Simulation summary

Within HSE06 hybrid DFT, Ti$_{5}$TaAl$_{2}$C$_{4}$ (space group P-3m1) is found to have a density of states N(E) averaged over approximately E$_{F}$ ± 0.4 eV of 0.262 states/eV per atom. NbVAl (space group Imma) was studied in rVV10, where its density of states N(E) averaged over approximately E$_{F}$ ± 0.4 eV equals 0.908 states/eV per atom. Ti$_{3}$GaC (space group Pm-3m) was studied in LDA (VWN), where its density of states N(E) averaged over approximately E$_{F}$ ± 0.4 eV equals 0.688 states/eV per atom. Within r2SCAN meta-GGA, Co2RhNi3Cd6 (space group Immm) is found to have a density of states N(E) averaged over approximately E$_{F}$ ± 0.4 eV of 0.525 states/eV per atom and a maximum local spin moment of 1.812 μB. Within HSE06 hybrid DFT, CrMo2Co6Zn3 (space group Cmmm) is found to have a density of states N(E) averaged over approximately E$_{F}$ ± 0.4 eV of 0.473 states/eV per atom. Within r2SCAN meta-GGA, HfTi2C2 (space group Immm) is found to have a density of states N(E) averaged over approximately E$_{F}$ ± 0.4 eV of 0.475 states/eV per atom and a maximum zone-centre phonon frequency ω$_{max}$ of the modelled cell of 649.4 1/cm. TiWSi$_{2}$O$_{8}$ (space group Imm2) was studied in SOGGA, where its density of states N(E) averaged over approximately E$_{F}$ ± 0.4 eV equals 0.339 states/eV per atom, its degree of spin polarisation around E$_{F}$ equals 16.75 % and its maximum local spin moment equals 0.233 μB. ordered Mg$_{0.25}$Cd$_{1.75}$C (space group P-43m) was studied in r2SCAN meta-GGA, where its density of states N(E) averaged over approximately E$_{F}$ ± 0.4 eV equals 0.084 states/eV per atom and its maximum zone-centre phonon frequency ω$_{max}$ of the modelled cell equals 411.3 1/cm. Ta$_{2}$NbRu$_{6}$Pt$_{3}$ (space group C2/m) (at 6 GPa) was studied in WC, where its density of states N(E) averaged over approximately E$_{F}$ ± 0.4 eV equals 0.722 states/eV per atom. Within r2SCAN meta-GGA, Au$_{4}$SnPbSb$_{4}$ (space group C2/m) is found to have a density of states N(E) averaged over approximately E$_{F}$ ± 0.4 eV of 0.444 states/eV per atom and a maximum zone-centre phonon frequency ω$_{max}$ of the modelled cell of 124.4 1/cm. ScNbMoGa (space group Cmm2) was studied in HSE03, where its density of states N(E) averaged over approximately E$_{F}$ ± 0.4 eV equals 0.544 states/eV per atom. Within DFT (PBEsol), delta-tungsten mononitride is found to have a density of states N(E) averaged over approximately E$_{F}$ ± 0.4 eV of 0.516 states/eV per atom, a polycrystalline shear modulus in the Voigt-Reuss-Hill approximation of 180.4 GPa, a Hill-averaged Young's modulus of 471.6 GPa, a stiffness matrix element C11 of 685.1 GPa, a stiffness matrix element C12 of 207.9 GPa and a stiffness matrix element C13 of 285.2 GPa. Measurements on WN (phase not stated) find a Young's modulus of 390 GPa (single crystal).